Calculations on Ti2CrMn2N5 in R3m, no. 160 with r2SCAN+rVV10 yield a density of 5.32 g/cm³, an energy above competing phases of 56 meV/atom and a cohesive energy of 5.65 eV/atom.
Calculations on LuB in R-3m, no. 166 with PBE yield a formation energy of -0.5 eV per atom.
With r2SCAN+rVV10, we obtain for Sb3O4Cl in P2/c, no. 13 a shear modulus of 20 GPa and a Young's modulus of 52 GPa.
Calculations on AlKSi in P-3m1, no. 164 with r2SCAN yield a magnetic moment of 0.0 μB per atom.
With r2SCAN, we obtain for Ga12CoU4 in Im-3m, no. 229 a largest atomic moment of 2.28 μB, a magnetisation of 0.00 T, a size of the spin polarisation at Fermi level of 0.0 % and a lead of parallel spins over the best other order of -73 meV per magnetic atom.
Calculations on Ni2CoFe in I-4, no. 82 with r2SCAN yield a density of 8.80 g/cm³, an energy above competing phases of 99 meV/atom, a cohesive energy of 4.70 eV/atom and a states at Fermi level of 0.71 per eV per atom.
Calculations on potassium lutetium sulfide in R-3m, no. 166 with HSE06 yield a calculated least direct gap of 4.22 eV.
With PBEsol, we obtain for Li7N2F in Cm, no. 8 a formation energy of -0.8 eV per atom.
With r2SCAN+rVV10, we obtain for GdAgS2 in I4_1md, no. 109 a density of 6.20 g/cm³, an energy above competing phases of 19 meV/atom and a cohesive energy of 4.92 eV/atom.
With r2SCAN, we obtain for Os2TiZnSr4O12 in P-1, no. 2 a magnetic moment of 0.0 μB per atom.
Calculations on IrNiMg2O6 in R3, no. 146 with r2SCAN+U (remark: the magnetic order is undecided) yield a magnetic moment of 0.0 μB per atom.
With r2SCAN+rVV10, we obtain for Ba6LiSbN2 in P-6m2, no. 187 (remark: the magnetic order is undecided) a largest atomic moment of 0.19 μB, a magnetisation of 0.04 T and a size of the spin polarisation at Fermi level of 55 %.
Calculations on Cs3As5O9 in P31m, no. 157 with PBE yield a formation energy of -1.4 eV per atom.
Calculations on LuGdSeS in R3m, no. 160 with r2SCAN yield a bulk modulus of 90 GPa.
Calculations on beta-AlCaNaF6 with PBE0 yield a magnetic moment of 0.0 μB per atom.
With r2SCAN, we obtain for Lu2Sn3Ge in I41md an energy above competing phases of 31 meV/atom and a states at Fermi level of 0.38 per eV per atom.